Simulation summary

Compound	Case	Method	Remark	max. Nd displacement from ideal site [Å]	max. O displacement from ideal site [Å]
anatase TiO2 with 2 Nd for Ti and 1 O vacancy in 16 formula units	lowest arrangement found, stress-free, space group P1	r2SCAN+rVV10	not checked against measurements; the anatase cell is partly reconstructed; functionals give different space groups	1.59	1.17